Calculated properties

At the PET-MAD-S 1.6+D3(BJ) (machine-learned potential) level, In2SSe2 [Imm2] shows an enthalpy of formation of -0.71 eV/atom. At the RPA@r2SCAN level, VRuAs (vanadium ruthenium arsenide) [F-43m, No. 216] shows an enthalpy of formation of -0.39 eV/atom. According to PBEsol, ordered Cd0.4Mg0.4Zn0.2Se [R3m, No. 160] has an enthalpy of formation of -0.83 eV/atom. At the PBEsol level, Li2PbGeTe4 [I-42m] shows an enthalpy of formation of -0.44 eV/atom. At the vdW-DF-cx level, Zr2WSi2 [P4/mbm] shows an enthalpy of formation of -0.78 eV/atom. At the HSE06 level, HgZn3Se4 [P-43m] shows an enthalpy of formation of -0.72 eV/atom. At the PBEsol level, D022 niobium trialuminide shows an enthalpy of formation of -0.43 eV/atom. At the LDA level, BaSr2S3 (barium strontium sulfide) [Immm, No. 71] shows an enthalpy of formation of -2.28 eV/atom. At the LDA level, Ba3SiO [Imma, No. 74] shows an enthalpy of formation of -1.53 eV/atom. At the r2SCAN level, ordered In1.5Ga1.5N2As [P3m1, No. 156] shows an enthalpy of formation of -0.11 eV/atom. According to r2SCAN, intermetallic CaZnAl6 [P4/mmm, No. 123] has an enthalpy of formation of -0.12 eV/atom. According to revTPSS, CaAuSb (calcium gold antimonide) [P63mc, No. 186] (remark: doubtful: it includes the strain energy of another functional's geometry) has an enthalpy of formation of -0.80 eV/atom. At the r2SCAN level, K2CdBr3Cl [Cm] shows an enthalpy of formation of -1.73 eV/atom. At the HSE06 level, intermetallic V3Mn [Cmmm, No. 65] shows an enthalpy of formation of 0.33 eV/atom. At the HSE06 level, intermetallic Sc4AgAl3 [I4/mmm, No. 139] shows an enthalpy of formation of -0.45 eV/atom. According to vdW-DF2, zinc silicon nitride [R3m, No. 160] (remark: doubtful: it includes the strain energy of another functional's geometry) has an enthalpy of formation of -0.59 eV/atom. At the r2SCAN level, Sr6SbAs2Br3 [C2/m] shows an enthalpy of formation of -1.85 eV/atom. At the PBEsol level, Y4O [Pm-3m] shows an enthalpy of formation of -1.16 eV/atom. According to HSE06, Ga2AsSb [P4/nmm] (remark: doubtful: it includes the strain energy of another functional's geometry) has an enthalpy of formation of 0.01 eV/atom. At the MS-PBEl level, CsLiZrF6 (cesium lithium zirconium fluoride) [P312, No. 149] shows an enthalpy of formation of -3.36 eV/atom. At the SCAN level, CdK2GeS4 [I-4, No. 82] shows an enthalpy of formation of -1.00 eV/atom. At the r2SCAN level, Ge3Si11 [I-4m2, No. 119] shows an enthalpy of formation of 0.01 eV/atom. According to rSCAN, intermetallic NiAu3In8 [Pm-3m, No. 221] (remark: doubtful: it includes the strain energy of another functional's geometry) has an enthalpy of formation of -0.26 eV/atom. At the PBEsol level, TiNiC (titanium nickel carbide) [P-62m, No. 189] shows an enthalpy of formation of -0.48 eV/atom. According to RPA@r2SCAN, Ga2BN2Sb [Cm] (remark: doubtful: it includes the strain energy of another functional's geometry) has an enthalpy of formation of -0.20 eV/atom. According to WC, AgZn2InO4 [I-42m] (remark: doubtful: it includes the strain energy of another functional's geometry) has an enthalpy of formation of -1.12 eV/atom. At the r2SCAN+D3(BJ) level, BiSb3Se6 [Pm, No. 6] shows an enthalpy of formation of -0.31 eV/atom. At the r2SCAN level, ordered NaVBr2.5Cl0.5 [Amm2, No. 38] (remark: not the ground state) shows an enthalpy of formation of -1.51 eV/atom. According to optB88-vdW, PbSiCSn [P3m1, No. 156] (remark: doubtful: it includes the strain energy of another functional's geometry) has an enthalpy of formation of 0.61 eV/atom. According to PET-OMat-S (machine-learned potential), MgCd2Zn3Te6 (magnesium cadmium zinc telluride) [P3m1, No. 156] has an enthalpy of formation of -0.52 eV/atom. According to HSE06, intermetallic Ag5Zn [Pmmm, No. 47] has an enthalpy of formation of -0.02 eV/atom. At the MACE-MPA-0 (machine-learned potential) level, intermetallic Nb5Ga [P2/m, No. 10] shows an enthalpy of formation of -0.13 eV/atom.